Simulation summary

* Ru(C<sub>2</sub>H<sub>5</sub>)* dissociation to Ru(CH<sub>3</sub>CH)* + H* at the (0001) surface of ruthenium: rev-vdW-DF2 (remark: this method missed its lab check) activation energy (E<sub>a</sub>) relative to the adsorbed reactant state 0.42 eV
* dissociation of adsorbed HCOOH into adsorbed HCOO and H on CH<sub>2</sub>CHCH<sub>2</sub>-precovered Mo(110) (2.7 CH<sub>2</sub>CHCH<sub>2</sub> per nm²), slab area 1.12 × 10⁻¹⁴ cm² per cell: r2SCAN+rVV10//rev-vdW-DF2 (remark: the same calculation in rev-vdW-DF2 missed its lab check on clean surfaces' barriers; the barrier may be too high, as the path starts above the reactants' lowest state) activation energy (E<sub>a</sub>) relative to the adsorbed reactant state 0.62 eV, activation barrier for the back reaction starting from separately adsorbed products 2.26 eV, transition-state energy relative to that on the clean surface, both referenced to the gas phase 0.42 eV